Formula, Symmetry, System, Functional, Remark, Zero phonon line (electron capture at charge +2) [eV], Relaxation energy (electron capture at charge +2) [eV], Emission width at 300 K (electron capture at charge +2) [eV]
zinc-blende ZnS, "F-43m, no. 216", interstitial Cr (Cr_{i}), r2SCAN with HSE06 band edges, a lower state may be missing, 2.46, 0.88, 0.52